DFT results

gamma-gallium selenide; PBE+D3(BJ); harmonic mean of the directional hole effective masses: 0.205 m₀ [measured: GaSe (phase not stated): hole mass = 0.5 m_e (density-of-states, approximate value, p-type, Hall constant)]
cubic copper monotelluride in No. 225; r2SCAN+D3(BJ); calculated energy band gap: 0.00 eV
orthorhombic Cs$_{2}$Sn$_{2}$Br$_{3}$I$_{3}$ in No. 47; PBE; atomic volume: 45.7 Å³/atom
orthorhombic sodium lanthanum zirconium oxide NaLaZr$_{2}$O$_{6}$ in No. 51, 67% unlike-species pairs, Pmma ordering; PBE (remark: doubtful); electron effective mass m*: 0.77 m₀
ThVB4 in Cmmm; PET-MAD-S 1.6 (machine-learned potential); Hill shear modulus: 160.3 GPa; Young's modulus (Voigt–Reuss–Hill average): 372.2 GPa; polycrystalline Poisson's ratio ν (Hill average): 0.161; longitudinal sound velocity v$_{l}$ (polycrystalline): 6.874 km/s; transverse sound velocity v$_{t}$ of the polycrystalline aggregate: 4.370 km/s; Debye temperature (elastic): 648.0 K
orthorhombic iron manganese boride FeMnB in No. 69; LDA; net spin moment: 0.50 Bohr magnetons per atom
γ-potassium nitrate, under uniaxial strain of +3% in the [1-100] direction, other dimensions fixed; HSE06@PBE; calculated energy band gap: 5.09 eV
rhombohedral indium manganese bromide InMnBr$_{3}$ in No. 160; PBE (remark: not the ground state); net spin moment: 1.00 Bohr magnetons per atom